{"compound": "amorphous In-Ga-Zn oxide (In:Ga:Zn = 1:4:1)", "system": "O atom (bonded to 2 In and 1 Ga; 3.26 Å from the defect) at interstitial H (charge -1; as a hydroxyl; nearest metals Ga at 2.4 Å, Zn at 2.4 Å, Ga at 2.5 Å, Ga at 2.5 Å and In at 2.8 Å)", "method": "HSE06 on r2SCAN geometries", "remark": "such values missed their lab check; a learned potential made the glass; metals trap two of the electrons, and in HSE06 such forms are almost never as stable as charge +1", "quadrupole coupling C_Q of ¹⁷O [MHz]": 4.98}
{"compound": "a-In-Ga-O (cation ratio In:Ga = 2:1)", "system": "O atom (bonded to 1 In and 2 Ga; 3.98 Å from the defect) at interstitial H (charge -1; as H on metal; nearest metals Ga at 1.6 Å, In at 2.1 Å, Ga at 3.0 Å, Ga at 3.1 Å and Ga at 3.4 Å)", "method": "HSE06 on r2SCAN geometries", "remark": "such values missed their lab check; a learned potential made the glass; usually not the lowest form at this charge", "quadrupole coupling C_Q of ¹⁷O [MHz]": 4.87}
{"compound": "a-Ga-Zn-O (cation ratio Ga:Zn = 2:1)", "system": "O atom (bonded to 2 Ga and 1 Zn; 2.47 Å from the defect) at an O vacancy holding one H (charge -1; as H on metal; the missing O was bonded to 3 Ga; nearest metals Ga at 1.7 Å, Ga at 1.8 Å, Ga at 2.2 Å, Zn at 2.9 Å and Ga at 3.1 Å)", "method": "LAK on r2SCAN geometries", "remark": "such values missed their lab check; a learned potential made the glass; metals trap two of the electrons", "quadrupole coupling C_Q of ¹⁷O [MHz]": 4.49}
{"compound": "a-Ga-Zn-O (cation ratio Ga:Zn = 1:1)", "system": "O atom (bonded to 2 Ga and 2 Zn at 1.99 to 2.05 Å), sample 4, generated by quenching, no defect introduced", "method": "HSE06 on r2SCAN geometries", "remark": "such values missed their lab check; a learned potential made the glass; the sign means little, as η is near 1", "quadrupole coupling C_Q of ¹⁷O [MHz]": 2.39}
{"compound": "amorphous In-Ga oxide (In:Ga = 1:5)", "system": "O atom (bonded to 1 In and 2 Ga at 1.88 to 2.14 Å), defect-free, quenched sample 8", "method": "DFT-r2SCAN", "remark": "such values missed their lab check; a learned potential made the glass", "quadrupole coupling C_Q of ¹⁷O [MHz]": 5.42, "field-gradient asymmetry η": 0.43}
{"compound": "a-InGaZnO4 cooled at a rate of 3 × 10¹² K/s", "system": "O atom (bonded to 1 In and 3 Zn at 1.85 to 2.13 Å), sample 6, generated by quenching, no defect introduced", "method": "DFT-r2SCAN", "remark": "such values missed their lab check; a learned potential made the glass; the sign means little, as η is near 1", "quadrupole coupling C_Q of ¹⁷O [MHz]": 2.65, "field-gradient asymmetry η": 0.90}
{"compound": "a-In-Ga-O (cation ratio In:Ga = 1:2)", "system": "O atom (bonded to 3 Ga; 2.89 Å from the defect) at an O vacancy (charge 0; the missing O was bonded to 3 Ga; nearest metals Ga at 1.5 Å, In at 2.2 Å, Ga at 2.8 Å, Ga at 2.9 Å and Ga at 3.4 Å)", "method": "LAK on r2SCAN geometries", "remark": "such values missed their lab check; a learned potential made the glass", "quadrupole coupling C_Q of ¹⁷O [MHz]": 5.02}
{"compound": "amorphous oxide with a metal composition of In:Ga:Zn = 10:1:1", "system": "O atom (bonded to 3 In; 1.79 Å from the defect) at interstitial H (charge +1; as a hydroxyl; nearest metals Zn at 2.5 Å, In at 2.8 Å, In at 2.9 Å, In at 3.0 Å and In at 3.0 Å)", "method": "HSE06 on r2SCAN geometries", "remark": "such values missed their lab check; a learned potential made the glass; the structure isn't a minimum in HSE06; includes a lasting rearrangement of the glass", "quadrupole coupling C_Q of ¹⁷O [MHz]": -4.21}
{"compound": "amorphous oxide with a metal composition of In:Ga:Zn = 2:1:3", "system": "O atom (bonded to 1 In, 1 Ga and 1 Zn; 2.76 Å from the defect) at an O vacancy holding one H (charge -1; as H on metal; the missing O was bonded to 1 In and 2 Zn; nearest metals Zn at 1.2 Å, In at 1.8 Å, Zn at 2.0 Å, Zn at 3.2 Å and Zn at 3.3 Å)", "method": "LAK on r2SCAN geometries", "remark": "such values missed their lab check; a learned potential made the glass; it may ionize in a larger cell; metals trap two of the electrons, and in HSE06 such forms are almost never as stable as charge +1", "quadrupole coupling C_Q of ¹⁷O [MHz]": 4.25}
{"compound": "a-In-Zn-O (cation ratio In:Zn = 5:1)", "system": "O atom (bonded to 4 In; 3.38 Å from the defect) (the higher in coupling of 2 such) at interstitial H (charge +1; as a hydroxyl; nearest metals Zn at 2.4 Å, In at 2.6 Å, In at 2.7 Å, In at 3.0 Å and In at 3.1 Å)", "method": "DFT-r2SCAN", "remark": "such values missed their lab check; a learned potential made the glass; the sign means little, as η is near 1", "quadrupole coupling C_Q of ¹⁷O [MHz]": 1.74, "field-gradient asymmetry η": 0.99}
{"compound": "amorphous In-Ga-Zn oxide (In:Ga:Zn = 2:3:1)", "system": "O atom (bonded to 2 In and 1 Ga; 2.67 Å from the defect) at interstitial H (charge -1; as H on metal; nearest metals In at 2.0 Å, In at 2.0 Å, Ga at 2.6 Å, Zn at 3.2 Å and In at 3.3 Å)", "method": "DFT-r2SCAN", "remark": "such values missed their lab check; a learned potential made the glass; usually not the lowest form at this charge", "quadrupole coupling C_Q of ¹⁷O [MHz]": 3.35, "field-gradient asymmetry η": 0.55}
{"compound": "amorphous oxide with a metal composition of In:Ga:Zn = 3:2:1", "system": "O atom (bonded to 3 Ga at 1.87 to 1.90 Å), sample 7, generated by quenching, no defect introduced", "method": "DFT-r2SCAN", "remark": "such values missed their lab check; a learned potential made the glass", "quadrupole coupling C_Q of ¹⁷O [MHz]": 4.62, "field-gradient asymmetry η": 0.19}